Mo3Ru2Ni in #187, (11-20) surface plane, film thickness 4.1 Å by LDA → E_vac − EF 4.04 eV
Pd2In3 in #164, beryllium atom occupying a palladium lattice site, on 1 of 18 sublattice sites by r2SCAN+D3(BJ)-ATM (remark: doubtful) → substitutional energy 2.07 eV
Cu3Au-type MnNi3 by r2SCAN (remark: doubtful: the average over energy may be far from the value at the Fermi level itself, and can even change the other way) → N(E) within ~0.4 eV of EF 0.633 states/eV per atom, spin polarization near the Fermi level -27.89 %
TiSn2 in #70, neutral tin vacancy (4-fold site), 36-site supercell, μ_Ti at the Ti-rich limit by HSE06 (remark: doubtful: it includes the strain energy of another functional's geometry) → ΔEf 1.81 eV